First-principles data

We ran PET-OMat-S (machine-learned potential) on Cl substituting for Se (site 4 of 4) in TaWSe4 (P-3m1) (1 in 24) (remark: doubtful: it includes the strain energy of another functional's geometry) and found that its substitution energy is -0.92 eV.

We ran PET-OMAD-S+D3(BJ) (machine-learned potential) on a substitutional Pb impurity at the Al site (site 4 of 5) in In2Al5AsSb6 (P1) (substituted fraction x = 1/10) and found that its substitution energy is 0.87 eV.

When Ga substituting for Pt (11-fold site) in NbPt2Al3 (Pmc21) (1 in 8) is calculated with PET-OMAD-S (machine-learned potential), the substitution energy is 0.69 eV.

When Br substituting for S (next to 3 Mo) in WMoS2Se2 (P3m1) (1 in 8) is calculated with DFT-r2SCAN (remark: doubtful: it includes the strain energy of another functional's geometry), the substitution energy is 1.48 eV.

When a substitutional Pt impurity at the Au site in PdAu intermetallic (R-3m) (+0.8% biaxial strain in the (0001) plane (cubic {111}), 1 in 16 substituted) is calculated with DFT-PBEsol (remark: doubtful), the substitution energy is 0.41 eV.

We ran DFT-PBE on a substitutional Sb impurity at the Ge site in WMoGe2Si2 (Cmmm) (substituted fraction x = 1/12) and found that its substitution energy is 1.52 eV.

We ran SevenNet-l3i5 (machine-learned potential) on a substitutional P impurity at the S site in tantalum indium sulfide (TaInS2) (P3m1) (substituted fraction x = 1/18) and found that its substitution energy is 1.09 eV.

We ran AM05 on a substitutional Hf impurity at the Ti site (site 1 of 2) in TiSi2C3 (P3m1) (substituted fraction x = 1/8) (remark: doubtful: it includes the strain energy of another functional's geometry) and found that its substitution energy is 0.32 eV.